Compound  Symmetry  Method  Hole mass (harmonic mean over directions) [m_e]  Energy of mixing from YSc3InN5 and YSc3AlN5 in the Cm structure [meV/atom]
Y₂Sc₆AlInN₁₀  P1  DFT (LDA)  0.512  4.837